Be-doped, O-deficient tetragonal HfO2 (P42/nmc) with Be on 3.12% of cation sites and compensating vacancies on 1.56% of O sites, in-plane lattice fixed to the polar phase's (111) plane at 0% biaxial strain, most stable orientation of this phase, one Hf31BeO63 special quasirandom structure; r2SCAN+rVV10 (remark: not checked against measurements; the tetragonal cell is distorted, and is tetragonal only on average); orientationally averaged ε_∞ 4.66
Ba-doped, O-deficient tetragonal ZrO2 (P42/nmc) with Ba on 6.25% of cation sites and compensating vacancies on 3.12% of O sites, zero pressure, one Zr30Ba2O62 SQS; DFT-LDA (remark: not checked against measurements; the tetragonal cell is distorted, and is tetragonal only on average); orientationally averaged ε_∞ 5.49
Al- and F-doped o-Hf0.5Zr0.5O2 (Pca2₁), Al on 3.12% of cation sites and F on 1.56% of anion sites, zero pressure, one Zr16Hf15AlO63F SQS; HSE06 hybrid DFT (remark: not checked against measurements); orientationally averaged ε_∞ 4.49
m-phase Hf0.5Zr0.5O2 (P21/c) containing lanthanum at 12.5% and tungsten at 6.25% of all cations, zero pressure, one Hf13Zr13La4W2O64 SQS; HSE06 hybrid DFT (remark: not checked against measurements; the monoclinic phase is strongly distorted); orientationally averaged ε_∞ 4.40
polar o-ZrO2 with 6.25% of the cations replaced by Al, placed by filling adjacent cation planes normal to its b axis in turn, and 1.56% of the O sites vacant for compensation, unstrained Zr30Al2O63 supercell; DFT (PBEsol) (remark: not checked against measurements); orientationally averaged ε_∞ 5.35
monoclinic (P21/c) ZrO2 with Y on 12.5% of the cation sites and F on 6.25% of the anion sites, stress-free, one quasi-random Zr28Y4O60F4 cell; DFT-LDA (remark: not checked against measurements); orientationally averaged ε_∞ 5.00
m-ZrO2 (space group P21/c) with substitutional Y at 6.25% and Gd at 6.25% of cation sites plus charge-compensating vacancies at 3.12% of O sites, zero pressure, one Zr28Y2Gd2O62 SQS; HSE06 hybrid DFT (remark: not checked against measurements); orientationally averaged ε_∞ 4.37
tetragonal (P42/nmc) ZrO2 with Gd on 3.12% of the cation sites, Ga on 3.12% of the cation sites and compensating vacancies on 1.56% of the O sites, stress-free, one quasi-random Zr30GdGaO63 cell; DFT (PBEsol) (remark: not checked against measurements); orientationally averaged ε_∞ 5.50
polar Pca2₁ phase of Hf0.75Zr0.25O2 with 6.25 cat.% Ga and compensating vacancies on 1.56% of O sites, zero pressure, one Hf23Zr7Ga2O63 SQS; DFT-LDA (remark: not checked against measurements); orientationally averaged ε_∞ 5.18
Ga-doped, O-deficient tetragonal Hf0.5Zr0.5O2 (P42/nmc) with Ga on 6.25% of cation sites and compensating vacancies on 1.56% of O sites, in-plane lattice fixed to the polar phase's (111) plane at 0% biaxial strain, most stable orientation of this phase, one Hf15Zr15Ga2O63 special quasirandom structure; r2SCAN meta-GGA (remark: not checked against measurements; the tetragonal cell is distorted, and is tetragonal only on average); orientationally averaged ε_∞ 4.82
tetragonal (P42/nmc) HfO2 doped with 6.25 at.% Ce (cation basis), in-plane lattice fixed to the polar phase's (111) plane at +1% biaxial strain, most stable orientation of this phase, one Hf30Ce2O64 special quasirandom structure; DFT (PBEsol) (remark: not checked against measurements; the tetragonal cell is distorted, and is tetragonal only on average); orientationally averaged ε_∞ 5.29
m-phase HfO2 (P21/c) containing scandium at 3.12% and niobium at 3.12% of all cations, zero pressure, one Hf30ScNbO64 SQS; r2SCAN+rVV10 (remark: not checked against measurements); orientationally averaged ε_∞ 4.64